Calculated properties

tetragonal Mg7InSn2 (I4/mmm, tetragonal), neutral Sn vacancy defect (Vac_Sn), 30-atom cell, from the pure elements / PBEsol / formation energy E_f 1.8 eV
monoclinic Pb3Cd3S4Se2 (Cm, monoclinic), neutral Pb vacancy defect (Vac_Pb) (site 1 of 3), 36-atom cell, from the pure elements / r2SCAN+SOC (remark: doubtful: it includes the strain energy of another functional's geometry) / formation energy E_f 2.2 eV